First-principles data

DFT-PBEsol gives AgAl₇ (space group No. 65) a calculated band gap of 0.00 eV.
DD-RSH-CAM gives NaAgIn₂S₂Te₂ (space group No. 5) a calculated direct gap E_g,dir of 2.077 eV.